Computed values

- Rb₂NbSeBrCl₄ in I4mm, no. 107: PBEsol V/N 29.1 Å³ per atom